Computed values

[r²SCAN] Sc3Au2Al2Zn2 in Cm, no. 8: density ρ = 7.331 g/cm^3, average distance from each atom to its closest neighbor = 2.673 angstrom, unit-cell parameter a = 9.910 angstrom, b-axis length = 4.412 angstrom, c-axis length = 8.347 angstrom, angle β between the conventional lattice vectors a and c = 117.7 deg
[r²SCAN] Ba4Ca8Al3Pb in Cm, no. 8: density ρ = 2.982 g/cm^3, average distance from each atom to its closest neighbor = 3.325 angstrom, unit-cell parameter a = 10.68 angstrom, b-axis length = 18.11 angstrom, c-axis length = 7.180 angstrom, angle β between the conventional lattice vectors a and c = 111.8 deg
[r²SCAN] Nb8B4Sn2SeS in Imm2: density ρ = 7.557 g/cm^3, average distance from each atom to its closest neighbor = 2.392 angstrom, unit-cell parameter a = 3.351 angstrom, b-axis length = 25.57 angstrom, c-axis length = 5.820 angstrom, average nearest-neighbor distance around S (CN = 6) = 2.609 angstrom
[r²SCAN] K2RbAg3O6 in P2/m, no. 10: density ρ = 4.966 g/cm^3, average distance from each atom to its closest neighbor = 2.215 angstrom, unit-cell parameter a = 4.740 angstrom, b-axis length = 5.925 angstrom, c-axis length = 7.018 angstrom, angle β between the conventional lattice vectors a and c = 98.33 deg
[r²SCAN] TiV3B4 in Cm, no. 8: density ρ = 5.415 g/cm^3, average distance from each atom to its closest neighbor = 2.019 angstrom, unit-cell parameter a = 6.157 angstrom, b-axis length = 5.967 angstrom, c-axis length = 4.353 angstrom, angle β between the conventional lattice vectors a and c = 110.7 deg
[GGA-PBEsol] NaLiTiF6 in P312, no. 149: density ρ = 3.073 g/cm^3, average distance from each atom to its closest neighbor = 1.944 angstrom, unit-cell parameter a = 5.128 angstrom, c-axis length = 4.552 angstrom, average nearest-neighbor distance around Li (CN = 6) = 2.085 angstrom, average nearest-neighbor distance around Na (CN = 6) = 2.239 angstrom
[r²SCAN] LuSc5Se4S4 in P-1: density ρ = 4.593 g/cm^3, average distance from each atom to its closest neighbor = 2.640 angstrom, unit-cell parameter a = 6.525 angstrom, b-axis length = 7.504 angstrom, c-axis length = 7.581 angstrom, average nearest-neighbor distance around Sc (CN = 6) = 2.659 angstrom
[HSE] CsRb4CuSb2 in R-3m: density ρ = 3.915 g/cm^3, average distance from each atom to its closest neighbor = 3.289 angstrom, unit-cell parameter a = 6.259 angstrom, c-axis length = 29.32 angstrom, average nearest-neighbor distance around Cs (CN = 8) = 3.936 angstrom, average nearest-neighbor distance around Rb (CN = 8) = 3.880 angstrom
[HSE] Sr2Ca2SnPb3Te8 in C2/m, no. 12: density ρ = 6.014 g/cm^3, average distance from each atom to its closest neighbor = 3.239 angstrom, unit-cell parameter a = 15.97 angstrom, b-axis length = 9.214 angstrom, c-axis length = 9.256 angstrom, angle β between the conventional lattice vectors a and c = 125.1 deg
[r²SCAN] Mn2Co3PtNi2 in Cmmm: density ρ = 10.20 g/cm^3, average distance from each atom to its closest neighbor = 2.544 angstrom, unit-cell parameter a = 7.306 angstrom, b-axis length = 7.398 angstrom, c-axis length = 3.611 angstrom, average nearest-neighbor distance around Mn (CN = 12) = 2.584 angstrom
[GGA-PBEsol] GdNi3PdIn in R3m: density ρ = 10.23 g/cm^3, average distance from each atom to its closest neighbor = 2.621 angstrom, unit-cell parameter a = 4.960 angstrom, c-axis length = 12.67 angstrom, average nearest-neighbor distance around Ni (CN = 6) = 2.504 angstrom, average nearest-neighbor distance around Pd (CN = 6) = 2.551 angstrom
[r²SCAN] SnGe3C in Cm, no. 8: density ρ = 5.814 g/cm^3, average distance from each atom to its closest neighbor = 2.222 angstrom, unit-cell parameter a = 12.58 angstrom, b-axis length = 3.798 angstrom, c-axis length = 9.525 angstrom, angle β between the conventional lattice vectors a and c = 118.9 deg
[GGA-PBEsol] BeHg3TeS3 in R3m, no. 160: density ρ = 7.203 g/cm^3, average distance from each atom to its closest neighbor = 2.296 angstrom, unit-cell parameter a = 8.064 angstrom, c-axis length = 10.25 angstrom, average nearest-neighbor distance for tellurium atoms = 2.497 angstrom, average nearest-neighbor distance for sulfur atoms = 2.108 angstrom
[GGA-PBEsol] Hg6TeS5 in P1, no. 1: density ρ = 8.361 g/cm^3, average distance from each atom to its closest neighbor = 2.422 angstrom, unit-cell parameter a = 4.286 angstrom, b-axis length = 7.262 angstrom, c-axis length = 10.35 angstrom, average nearest-neighbor distance around Te (CN = 4) = 2.883 angstrom
[GGA-PBEsol] Cu3SbTe3Se in Cm, no. 8: density ρ = 6.207 g/cm^3, average distance from each atom to its closest neighbor = 2.471 angstrom, unit-cell parameter a = 8.402 angstrom, b-axis length = 8.384 angstrom, c-axis length = 7.215 angstrom, angle β between the conventional lattice vectors a and c = 125.4 deg
[HSE] Ca2Cd2P3 in C2/m, no. 12: density ρ = 4.206 g/cm^3, average distance from each atom to its closest neighbor = 2.636 angstrom, unit-cell parameter a = 15.65 angstrom, b-axis length = 4.255 angstrom, c-axis length = 11.70 angstrom, angle β between the conventional lattice vectors a and c = 126.2 deg
[HSE] Ba3Sr2SnS6 in C2, no. 5: density ρ = 4.151 g/cm^3, average distance from each atom to its closest neighbor = 2.980 angstrom, unit-cell parameter a = 7.619 angstrom, b-axis length = 13.20 angstrom, c-axis length = 7.565 angstrom, angle β between the conventional lattice vectors a and c = 109.1 deg
[r²SCAN] TiVRu4Ni2 in Cmmm, no. 65: density ρ = 10.03 g/cm^3, average distance from each atom to its closest neighbor = 2.583 angstrom, average nearest-neighbor distance around V (CN = 12) = 2.615 angstrom, average nearest-neighbor distance around Ti (CN = 12) = 2.644 angstrom
[GGA-PBEsol] ordered Ta0.25Nb0.75Co2 in Imm2, no. 44: density ρ = 10.53 g/cm^3, average distance from each atom to its closest neighbor = 2.472 angstrom, unit-cell parameter a = 4.705 angstrom, b-axis length = 15.31 angstrom, c-axis length = 8.151 angstrom, average nearest-neighbor distance around Ta (CN = 16) = 2.785 angstrom
[r²SCAN] ordered Hf3.5Zr0.5C2SO in Pm, no. 6: density ρ = 11.36 g/cm^3, average distance from each atom to its closest neighbor = 2.314 angstrom, unit-cell parameter a = 5.766 angstrom, b-axis length = 3.320 angstrom, c-axis length = 11.50 angstrom, angle β between the conventional lattice vectors a and c = 99.72 deg
[r²SCAN] Cu2HgGeTe2S2 in Fmm2: density ρ = 6.177 g/cm^3, average distance from each atom to its closest neighbor = 2.423 angstrom, unit-cell parameter a = 8.294 angstrom, b-axis length = 8.337 angstrom, c-axis length = 11.19 angstrom, average nearest-neighbor distance around S (CN = 4) = 2.416 angstrom
[r²SCAN] ordered HfVSi0.25Ge0.75 in Amm2, no. 38: density ρ = 9.908 g/cm^3, average distance from each atom to its closest neighbor = 2.623 angstrom, unit-cell parameter a = 5.220 angstrom, b-axis length = 5.221 angstrom, c-axis length = 14.31 angstrom, average nearest-neighbor distance around Ge (CN = 9) = 2.673 angstrom
[r²SCAN] In2Ga3As4Bi in F222, no. 22: density ρ = 5.873 g/cm^3, average distance from each atom to its closest neighbor = 2.548 angstrom, average nearest-neighbor distance around Ga (CN = 4) = 2.566 angstrom
[r²SCAN] Ti2Pd3Au4 in C2/m, no. 12: density ρ = 13.91 g/cm^3, average distance from each atom to its closest neighbor = 2.733 angstrom, unit-cell parameter a = 9.133 angstrom, b-axis length = 3.918 angstrom, c-axis length = 8.555 angstrom, angle β between the conventional lattice vectors a and c = 110.2 deg
[r²SCAN] Rb2Ag2HfTe4 in C222, no. 21: density ρ = 5.595 g/cm^3, average distance from each atom to its closest neighbor = 3.002 angstrom, unit-cell parameter a = 6.532 angstrom, b-axis length = 15.00 angstrom, c-axis length = 6.517 angstrom, average nearest-neighbor distance around Ag (CN = 4) = 2.826 angstrom
[r²SCAN] ordered Ti5Al0.5Ga0.5 in C2/m, no. 12: density ρ = 4.764 g/cm^3, average distance from each atom to its closest neighbor = 2.853 angstrom, unit-cell parameter a = 8.108 angstrom, b-axis length = 8.068 angstrom, c-axis length = 6.458 angstrom, angle β between the conventional lattice vectors a and c = 108.3 deg
[GGA-PBEsol] CrMnFeNi5 in Immm, no. 71 (remark: doubtful): density ρ = 8.745 g/cm^3, average distance from each atom to its closest neighbor = 2.459 angstrom, unit-cell parameter a = 4.919 angstrom, b-axis length = 4.931 angstrom, c-axis length = 7.144 angstrom, average nearest-neighbor distance around Fe (CN = 12) = 2.484 angstrom
[r²SCAN] ordered Ba0.5Sr0.5Rh3Zn2 in P6/mmm, no. 191: density ρ = 8.611 g/cm^3, average distance from each atom to its closest neighbor = 2.657 angstrom, unit-cell parameter a = 5.568 angstrom, c-axis length = 7.929 angstrom, average nearest-neighbor distance around Sr (CN = 18) = 3.345 angstrom, average nearest-neighbor distance around Ba (CN = 18) = 3.355 angstrom
[r²SCAN] Nb8Mn5Fe3 in Pm-3m, no. 221: density ρ = 8.588 g/cm^3, average distance from each atom to its closest neighbor = 2.648 angstrom, unit-cell parameter a = 6.120 angstrom, average nearest-neighbor distance around Mn (CN = 8) = 2.649 angstrom, average nearest-neighbor distance around Fe (CN = 8) = 2.651 angstrom
[HSE] ordered Mg0.4Hg0.6Te in F222, no. 22: density ρ = 6.168 g/cm^3, average distance from each atom to its closest neighbor = 2.815 angstrom, average nearest-neighbor distance around Hg (CN = 4) = 2.842 angstrom
[r²SCAN] Zr4RuPt3Ge4 in Pm: density ρ = 10.91 g/cm^3, average distance from each atom to its closest neighbor = 2.605 angstrom, unit-cell parameter a = 6.679 angstrom, b-axis length = 3.998 angstrom, c-axis length = 7.651 angstrom, angle β between the conventional lattice vectors a and c = 90.39 deg
[HSE] RbKBa4Bi2O10 in C2/m: density ρ = 6.145 g/cm^3, average distance from each atom to its closest neighbor = 2.329 angstrom, unit-cell parameter a = 7.803 angstrom, b-axis length = 12.11 angstrom, c-axis length = 7.803 angstrom, angle β between the conventional lattice vectors a and c = 113.5 deg